First-principles data

Compound	Symmetry	Method	G_VRH [GPa]	VRH Young's modulus [GPa]	Elastic modulus C11 [GPa]	Elastic modulus C12 [GPa]	Elastic modulus C13 [GPa]	Elastic modulus C33 [GPa]
Fe2Pt7	P-62m, hexagonal	PET-OMat-S (machine-learned potential)	61.28	167.8	319.0	190.7	137.1	352.6